According to DFT (r2SCAN), La2YGaO (space group P4/mmm) has a lightness (L*) of 80, an a* of 4, a b* value of 4 and a metric chroma C*ab of 5.
According to DFT (r2SCAN), LaMgIrSi2 (space group I-4m2) has a lightness (L*) of 74, an a* of -2, a b* value of 5 and a metric chroma C*ab of 5.